Calculated properties

formula; space group; case; method; remark; result
LuTe3; Cmcm; DFT-r2SCAN optimised structure, a0 < c0 < b0; LAK + Boltzmann transport with a constant relaxation time; "the same calculation in r2SCAN missed its lab check on Hall coefficients for a constant mean free path; without dispersion, so weakly bound layers or chains may lie too far apart; so anisotropic that a polycrystal's value can lie far from the mean; numerically unsure, as it hardly conducts in one direction"; "low-field ordinary Hall constant at 295 K for a field applied along the a direction (positive if hole-like) -4.59 ×10⁻¹⁰ m³/C; ordinary RH (B ∥ b, B → 0, 295 K) 0.688 ×10⁻¹⁰ m³/C; ordinary Hall coefficient R0 in the low-field limit (T = 295 K, H ∥ c, negative for electrons) -8.64 ×10⁻¹⁰ m³/C; orientation-averaged normal Hall coefficient at 295 K (low field, negative for n-type conduction) -4.18 ×10⁻¹⁰ m³/C"
MgO; -; defect pair of oxygen-site nitrogen and the oxygen vacancy (N_O–V_O), charge +1, atom: N with 6 Mg at 2.03 to 2.14 Å, part of the defect; PBEsol ΔSCF on r2SCAN geometries; such values missed their lab check; N 1s core-level binding energy shift relative to substitutional N on the O site in charge state -1 1.14 eV
monoclinic HfO2; P21/c; hafnium-site lead (Pb_Hf), charge 0, atom: Hf with 7 O at 2.04 to 2.25 Å, 3.5 Å from the defect; PBEsol ΔSCF on r2SCAN geometries; "such values missed their lab check, which had only other elements; the frozen core may make Hf's shifts 10 to 20% too large"; Hf 4f binding energy shift with respect to the pristine bulk -0.08 eV
an isolated pair of neutral He and Mg atoms; -; lowest electronic state found, classical scattering by the repulsive part of the potential, by centre-of-mass energy; scalar-relativistic r2SCAN; not checked against measurements; "transport cross-section σtr at E = 100 eV 1.08 Å²; transport cross-section σtr at E = 300 eV 0.407 Å²; transport cross-section σtr at E = 1000 eV 0.122 Å²; transport cross-section σtr at E = 3000 eV 0.0347 Å²"
SiN(CH3)2 on the mixed nickel/silicon-terminated NiSi (111) surface; -; -; RPBE//rev-vdW-DF2; the same calculation in rev-vdW-DF2 missed its lab check; E_f (vs. CH4(g), NH3(g), SiH4(g), H2(g)) 1.65 eV
C; Fd-3m; tensile axis ∥ [211], all other σij = 0; r²SCAN; -; true axial stress σt under 15% tensile strain 90.0 GPa
2H-WSe2; -; tungsten-site tin (Sn_W), chemical potentials referenced to the elemental phases; r2SCAN+rVV10 with HSE06 band edges; not checked against measurements; "formation energy (EF = Eg/2) 3.99 eV; ground-state defect charge for EF − EV = Eg/2 -1 e"
In2O3 in the amorphous state; -; "O atom (of a hydroxyl; neighbours In at 2.14 Å (which has 6 O), In at 2.17 Å (6 O), In at 2.20 Å (5 O); H at 1.044 Å; 1.04 Å from the defect) at interstitial H (charge +1; as a hydroxyl; nearest metals In at 2.5 Å, In at 2.6 Å, In at 2.7 Å, In at 2.7 Å and In at 2.7 Å), spectrum broadened by 1 eV, photon energies calibrated using the experimental ZnO peak"; r2SCAN with half a core hole; "not checked against measurements; a learned potential made the glass"; "O K-edge XANES peak height (absolute cross section, peak 1 of 3) 0.65 Mb; X-ray absorption cross-section σ at the 2nd of 3 O K-edge peaks 0.67 Mb; oxygen K-edge X-ray absorption cross section at peak 3 of 3 1.83 Mb"
amorphous InGaZnO4 generated with a cooling rate of 3 K/ps; -; "Ga atom (with a share of the trapped electrons; neighbours O at 1.85, 2.04 and 2.09 Å; nearest metal Zn at 2.61 Å; 1.56 Å from the defect) at an O vacancy holding one H (charge -1; as H on metal; the missing O was bonded to 2 Ga and 1 Zn; nearest metals Ga at 1.6 Å, Zn at 1.7 Å, Ga at 2.1 Å, Ga at 3.1 Å and Zn at 3.5 Å)"; r²SCAN; "not checked against measurements; a learned potential made the glass; it may ionize in a larger cell; metals trap two of the electrons, and in HSE06 such forms are almost never as stable as charge +1; without the cell's charged background, about 0.2 eV higher per unit of positive charge; with the core hole its sign may differ"; "Ga 1s XPS binding energy shift (initial-state approximation) referenced to the mean of all Ga sites in the defect-free film -0.02 eV; initial-state Ga 1s core-level binding energy shift relative to the same atom in the defect-free structure -0.19 eV"
N on O's site in amorphous In-Ga-Zn oxide (In:Ga:Zn = 1:1:4); -; at an O site originally bonded to Ga at 1.82 Å, Zn at 1.90 Å, Zn at 1.94 Å; HISS; "a learned potential made the glass; not checked against measurements, and a related check on crystals missed; one site in one model"; "ΔE for filling V_O with ½N2 (q = 0 → -1, EF = E_CBM, negative if favorable) -0.23 eV; ΔE for filling V_O with ½N2 (q = +2 → -1, EF = E_CBM, negative if favorable) -1.32 eV"
molybdenum cluster containing 4 atoms, supported on tantalum(110); -; not reacted with the substrate; r2SCAN+rVV10; this method missed its lab check; energy of the heaped or upright form less the flat-lying form 2.14 eV
LaPtAl; Pnma; DFT-r2SCAN optimised structure, b0 < a0 < c0; PBEsol + Boltzmann transport with a constant relaxation time; "the same calculation in r2SCAN missed its lab check on Hall coefficients for a constant mean free path; the mean Hall coefficient's sign depends on the scattering that is assumed"; "low-field ordinary Hall constant at 295 K for a field applied along the a direction (positive if hole-like) 10.0 ×10⁻¹⁰ m³/C; ordinary RH (B ∥ b, B → 0, 295 K) -7.12 ×10⁻¹⁰ m³/C; ordinary Hall coefficient R0 in the low-field limit (T = 295 K, H ∥ c, negative for electrons) 6.27 ×10⁻¹⁰ m³/C; orientation-averaged normal Hall coefficient at 295 K (low field, negative for n-type conduction) 3.05 ×10⁻¹⁰ m³/C"
Si; -; carbon-vacancy complex (C_Si–V_Si), charge -2, C1 but nearly Cs symmetry, atom: the defect's C, with 3 Si as neighbours; r²SCAN; the ground state's spin is unsure; "Einstein frequency along the stiffest axis (all other atoms fixed) 714 cm⁻¹; single-atom vibrational frequency along the axis of intermediate stiffness with all other atoms frozen 709 cm⁻¹; single-atom vibrational frequency in the softest direction with all other atoms frozen 321 cm⁻¹"
amorphous In-Ga-Zn oxide (In:Ga:Zn = 2:1:1); -; "O atom (bonded to 3 In and 1 Ga; 2.61 Å from the defect) at interstitial H (charge -1; as H on metal; nearest metals Ga at 1.5 Å, In at 2.3 Å, In at 2.9 Å, In at 3.1 Å and In at 3.3 Å)"; r²SCAN; "such values missed their lab check; a learned potential made the glass; usually not the lowest form at this charge; includes a lasting rearrangement of the glass"; "NQCC C_Q for ¹⁷O -2.58 MHz; quadrupolar asymmetry 0.55"
free-standing (001) slab of nonpolar orthorhombic (Pbcn) Hf0.5Zr0.5O2 with 6 cation layers; -; Miller indices referred to a 5.0 × 5.7 × 5.2 Å cell, alternating Hf and Zr planes, 2 H2O adsorbed per 28 Å² cell on each surface; r2SCAN+rVV10; not checked against measurements; "average cation Bader charge in cation layer 1 from the surface (averaged over both surfaces) 2.69 e; average cation Bader charge in cation layer 2 from the surface (averaged over both surfaces) 2.68 e; average cation Bader charge in cation layer 3 from the surface (averaged over both surfaces) 2.68 e"
gaseous SiHBrI2; -; name: bromodiiodosilane; r2SCAN-D4//ωB97X-D3(BJ); this method's mean absolute error is over its lab check's limit; vertical IP 9.22 eV
one N atom replacing one O atom in amorphous In-Ga-Zn oxide (In:Ga:Zn atomic ratio 3:2:1); -; O site, originally CN = 3 with r(O–Ga) = 1.85, 1.88 Å and r(O–In) = 2.20 Å; HSE06 (relaxed in HSE06); "a learned potential made the glass; not checked against measurements, and a related check on crystals missed; one site in one model"; "charge-state transition level (+/0) under the CBM 0.88 eV; charge-state transition level (0/−) under the CBM 0.44 eV; charge-state transition level (+/−) referenced to the VBM 1.82 eV; charge-state transition level (+/0) referenced to the VBM 1.61 eV; charge-state transition level (0/−) referenced to the VBM 2.04 eV"
the reaction RuCl* + H* → Ru* + HCl* on Ru/Si-terminated CsCl-type RuSi(110); -; -; harmonic transition-state theory on optB88-vdW//rev-vdW-DF2; the same calculation in rev-vdW-DF2 missed its lab check on barriers; "log10 of the site-normalized forward rate constant in s⁻¹ at unit coverages, 200 °C -3.1; log10 of the site-normalized forward rate constant in s⁻¹ at unit coverages, 300 °C -0.2; log10 of the site-normalized forward rate constant in s⁻¹ at unit coverages, 400 °C 1.8; log₁₀(k_−1/s⁻¹), reverse step, per site with θ = 1 for each reacting adsorbate, T = 300 °C 12.9"
wurtzite Al0.67Sc0.33N co-doped with Ca on 4.17% of cation sites and O on 4.17% of anion sites; -; relaxed lattice parameters and positions (zero stress), one Al30Sc16Ca2N46O2 SQS, no configurational averaging; r²SCAN; the same calculation in r2SCAN+rVV10 missed its lab check; "in-plane optical dielectric constant (perpendicular to c) 4.95; electronic dielectric constant along [0001] 5.17"
gaseous TaCl2I; -; name: dichloroiodotantalum; r2SCAN-D4//ωB97X-D3(BJ); "the singlet is spin-contaminated, so the true gap may differ much; a ground state's spin is unsure"; ΔE_elec(singlet − triplet) 0.07 eV
anatase TiO2 with 1 Hf for Ti in 8 formula units; -; (001) film at +2% biaxial strain, space group P2, the ideal anatase cell's axes a ≤ b; DFT-LDA; the same calculation in PBEsol on the r2SCAN+rVV10 structure missed its lab check; "ε∞ along a 6.49; optical dielectric constant along the b axis 6.49; clamped-ion dielectric constant in the c direction 6.02"
fluorinated anatase TiO2(001), with 4.7 terminal F per nm²; -; etch step *TiF + *O + HF(g) + H2O(g) → *TiF-F + *O-H + H2O(g) (HF splitting its H-F bond over TiF and O, with H2O as the proton's relay), 1.28 nm² slab cell; r2SCAN+rVV10; -; change in zero-point energy from the separated reactants to the separated products 0.07 eV
S substituting for Al at the Σ5 (210)[001] symmetric tilt grain boundary in CsCl-type NiAl; -; one solute atom per 0.73 nm²; GGA-PBEsol; not checked against measurements; energy change on moving the solute from a substitutional site in bulk NiAl to the most stable segregation site -1.64 eV
Si on Ru's site in a stack of amorphous HfO2 between Ru(0001) electrodes; -; topmost electrode plane facing the oxide at interface 1, 1 Hf + 9 Ru ligands, Ns = 10.5×10¹³ cm⁻²; r²SCAN; "one site in one model; only its sign was checked against measurements"; ΔΦe, positive for increasing effective work function -0.07 eV